Computed values

We ran optB88-vdW//rev-vdW-DF2 on the reaction Ru(chd)(CO)3* → Ru(CO)3* + chd* on Ru(0001) precovered with 7.5 H per nm² (1.59 nm² cell, chd: 1,3-cyclohexadiene) (remark: the same calculation in rev-vdW-DF2 missed its lab check on clean surfaces' barriers; DFT didn't follow the whole path; the clean surface's value is doubtful) and found that its energy of the transition state less that on the clean surface, both relative to the gas is 0.28 eV.